Computed values

amorphous GaZnO_x (Ga/Zn = 1/1), O atom (bonded to 2 Ga and 1 Zn; 3.96 Å from the defect) at interstitial H (charge +1; as a hydroxyl; nearest metals Zn at 2.4 Å, Ga at 2.4 Å, Zn at 2.4 Å, Ga at 2.6 Å and Zn at 3.0 Å); LAK on r2SCAN geometries (remark: such values missed their lab check; a learned potential made the glass); quadrupole coupling C_Q of ¹⁷O 4.29 MHz
amorphous mixed oxide of indium, gallium and zinc in the atomic proportions 1:3:6, O atom (bonded to 2 Ga and 2 Zn at 1.90 to 2.32 Å), quenched structure 8, no defects; HSE06 on r2SCAN geometries (remark: such values missed their lab check; a learned potential made the glass); quadrupole coupling C_Q of ¹⁷O -4.08 MHz
amorphous In-Zn oxide (In:Zn = 5:1), O atom (bonded to 3 In at 2.02 to 2.10 Å), defect-free, quenched sample 4; r2SCAN meta-GGA (remark: such values missed their lab check; a learned potential made the glass); quadrupole coupling C_Q of ¹⁷O 4.95 MHz; field-gradient asymmetry η 0.43
amorphous InGaO_x (In/Ga = 1/2), O atom (bonded to 3 In; 3.63 Å from the defect) at interstitial H (charge -1; as a hydroxyl; nearest metals Ga at 2.5 Å, In at 2.7 Å, Ga at 3.1 Å, In at 3.2 Å and Ga at 3.2 Å); LAK on r2SCAN geometries (remark: such values missed their lab check; a learned potential made the glass; the structure isn't a minimum in HSE06; metals trap two of the electrons, and in HSE06 such forms are almost never as stable as charge +1; includes a lasting rearrangement of the glass); quadrupole coupling C_Q of ¹⁷O 4.15 MHz
amorphous InZnO_x (In/Zn = 1/1), O atom (bonded to 2 In and 2 Zn; 3.49 Å from the defect) at interstitial H (charge -1; as H on metal; nearest metals In at 1.8 Å, In at 2.7 Å, Zn at 2.9 Å, In at 2.9 Å and Zn at 3.5 Å); LAK on r2SCAN geometries (remark: such values missed their lab check; a learned potential made the glass; the structure isn't a minimum in HSE06; usually not the lowest form at this charge); quadrupole coupling C_Q of ¹⁷O -2.38 MHz
amorphous mixed oxide of indium, gallium and zinc in the atomic proportions 3:2:1, O atom (bonded to 2 In and 1 Ga; 3.60 Å from the defect) at an O vacancy holding one H (charge +1; as H on metal; the missing O was bonded to 1 In and 2 Ga; nearest metals Ga at 1.7 Å, Ga at 2.1 Å, In at 2.5 Å, Ga at 3.0 Å and Zn at 3.6 Å); r2SCAN meta-GGA (remark: such values missed their lab check; a learned potential made the glass); quadrupole coupling C_Q of ¹⁷O 4.48 MHz; field-gradient asymmetry η 0.37
amorphous InZnO_x (In/Zn = 2/1), O atom (bonded to 3 In; 2.11 Å from the defect) at interstitial H (charge -1; as a hydroxyl; nearest metals Zn at 2.4 Å, Zn at 2.7 Å, Zn at 2.7 Å, In at 2.8 Å and In at 2.9 Å); LAK on r2SCAN geometries (remark: such values missed their lab check; a learned potential made the glass; it may ionize in a larger cell; metals trap two of the electrons, and in HSE06 such forms are almost never as stable as charge +1; includes a lasting rearrangement of the glass); quadrupole coupling C_Q of ¹⁷O 4.34 MHz
amorphous GaZnO_x (Ga/Zn = 2/1), O atom (bonded to 3 Ga at 1.80 to 1.97 Å), quenched structure 5, no defects; HSE06 on r2SCAN geometries (remark: such values missed their lab check; a learned potential made the glass); quadrupole coupling C_Q of ¹⁷O 6.03 MHz
amorphous mixed oxide of indium, gallium and zinc in the atomic proportions 5:1:6, O atom (bonded to 3 In and 1 Zn; 3.95 Å from the defect) at an O vacancy holding two H (charge +2; as one H on metal and a hydroxyl; the missing O was bonded to 4 Zn; nearest metals Zn at 1.9 Å, Zn at 1.9 Å, Zn at 2.0 Å, Zn at 2.0 Å and Ga at 3.6 Å); LAK on r2SCAN geometries (remark: such values missed their lab check; a learned potential made the glass); quadrupole coupling C_Q of ¹⁷O 1.79 MHz
am-In2O3, O atom (bonded to 4 In; 2.73 Å from the defect) at an O vacancy with one H 2.5 Å away (charge -1; as H on metal; the missing O was bonded to 3 In; the metals nearest to the vacant site are In at 1.7 Å, In at 2.0 Å, In at 2.5 Å, In at 3.3 Å and In at 4.0 Å); HSE06 on r2SCAN geometries (remark: such values missed their lab check; a learned potential made the glass; it may ionize in a larger cell; metals trap two of the electrons, and in HSE06 such forms are almost never as stable as charge +1); quadrupole coupling C_Q of ¹⁷O -2.30 MHz
amorphous InGaO_x (In/Ga = 2/1), O atom (bonded to 2 In and 1 Ga; to 3 In and 1 Ga without the defect; 3.81 Å from the defect) at interstitial H (charge +1; as a hydroxyl; nearest metals Ga at 2.3 Å, In at 2.4 Å, Ga at 2.6 Å, In at 3.0 Å and In at 3.4 Å); r2SCAN meta-GGA (remark: such values missed their lab check; a learned potential made the glass); quadrupole coupling C_Q of ¹⁷O 3.63 MHz; field-gradient asymmetry η 0.43
amorphous In-Ga oxide (In:Ga = 1:5), O atom (bonded to 1 In and 2 Ga at 1.82 to 2.18 Å), defect-free, quenched sample 6; HSE06 on r2SCAN geometries (remark: such values missed their lab check; a learned potential made the glass); quadrupole coupling C_Q of ¹⁷O 5.57 MHz
amorphous GaZnO_x (Ga/Zn = 1/2), O atom (bonded to 2 Ga and 2 Zn at 1.85 to 2.25 Å), quenched structure 6, no defects; r2SCAN meta-GGA (remark: such values missed their lab check; a learned potential made the glass); quadrupole coupling C_Q of ¹⁷O -2.58 MHz; field-gradient asymmetry η 0.65
amorphous mixed oxide of indium, gallium and zinc in the atomic proportions 2:3:1, O atom (bonded to 1 In and 2 Ga at 1.82 to 2.38 Å), quenched structure 4, no defects; HSE06 on r2SCAN geometries (remark: such values missed their lab check; a learned potential made the glass); quadrupole coupling C_Q of ¹⁷O 5.66 MHz
amorphous mixed oxide of indium, gallium and zinc in the atomic proportions 1:1:4, O atom (bonded to 1 Ga and 2 Zn at 1.84 to 2.00 Å), quenched structure 6, no defects; r2SCAN meta-GGA (remark: such values missed their lab check; a learned potential made the glass); quadrupole coupling C_Q of ¹⁷O 4.97 MHz; field-gradient asymmetry η 0.34
amorphous mixed oxide of indium, gallium and zinc in the atomic proportions 1:2:1, O atom (bonded to 1 In, 1 Ga and 1 Zn; 3.17 Å from the defect) at interstitial H (charge -1; as a hydroxyl; nearest metals Zn at 2.2 Å, Ga at 2.2 Å, In at 2.7 Å, Zn at 2.8 Å and Ga at 3.1 Å); LAK on r2SCAN geometries (remark: such values missed their lab check; a learned potential made the glass; metals trap two of the electrons, and in HSE06 such forms are almost never as stable as charge +1); quadrupole coupling C_Q of ¹⁷O 5.00 MHz